Simulation summary

crystal & symmetry & system & method & remark & result \\
\hline
LaSc3Si3 & P21/c & - & r2SCAN meta-GGA & the magnetic order is undecided & largest atomic moment 0.12 μB; magnetisation 0.03 T; size of the spin polarisation at Fermi level 16 %; lead of parallel spins over the best other order -1 meV per magnetic atom \\
indium metal & Fm-3m & spin polarisation off & r2SCAN meta-GGA & - & formation energy 0.0 eV/atom \\
Ni3ZnAs2 & P6/mmm & (10-10) surface, spin polarisation off & r2SCAN meta-GGA & - & surface energy 0.8 J/m2 \\
BaTi2O4 & P4/mmm & - & r2SCAN+U & - & formation energy -3.2 eV/atom \\